First-principles data

Crystal  Space group  System  Functional  Theoretical direct band gap [eV]
ordered Hf₀.₂₅Ti₀.₇₅O₂  Immm, #71  uniaxially strained by -0.75% along [010]  GFN1-xTB (tight binding)  1.488
Bi₃SbSe₆  -  atomically thin sheet, uniaxial ΔL/L_0 = -1% along the in-plane direction orthogonal to a shortest lattice vector  rSCAN  1.351